DFT results

Q: What does RPBE//rev-vdW-DF2 give for *Ru(CH<sub>2</sub>CHCHCH<sub>2</sub>)(CO)<sub>3</sub> → *Ru(CO)<sub>3</sub> + *CH<sub>2</sub>CHCHCH<sub>2</sub> on Ru(0001) (CH<sub>2</sub>CHCHCH<sub>2</sub> precoverage 1.9 nm⁻²) (cell cross-section 1.59 nm^2) (remark: a ligand is bound by another atom than usual)?
A: The E<sub>a</sub> from the adsorbed reactant is 0.98 eV.

Task: estimate the r²SCAN+rVV10//rev-vdW-DF2 result for the surface reaction BH<sub>3</sub>* → BH<sub>2</sub>* + H* over Rh(111) at a Me-amd coverage of 2.5 per nm² (1.57 nm² cell, Me-amd: N,N'-dimethylacetamidinate) (remark: the same calculation in rev-vdW-DF2 missed its lab check on clean surfaces' barriers; the slab's lower magnetic state isn't used).
Answer: E<sub>a</sub> from the adsorbed reactant 0.13 eV and reverse activation energy relative to the separately adsorbed products 0.26 eV

Task: estimate the optB88-vdW//rev-vdW-DF2 result for the reaction HI* → H* + I* on Ir(111) precovered with 2.5 Me-amd per nm² (1.61 nm² cell, Me-amd: N,N'-dimethylacetamidinate) (remark: the same calculation in rev-vdW-DF2 missed its lab check on clean surfaces' barriers; the saddle is mainly another motion than the bond's breaking).
Answer: E<sub>a</sub> from the adsorbed reactant 0.24 eV and reverse activation energy relative to the separately adsorbed products 1.83 eV

Q: What does RPBE//rev-vdW-DF2 give for the reaction Hf(NH2)(HF)F3* → Hf(NH2)F3* + HF* on Hf/N-terminated HfN(100) (remark: freeing the products takes more than this barrier; a reactant or product has no intact minimum)?
A: The E<sub>a</sub> from the adsorbed reactant is 0.11 eV.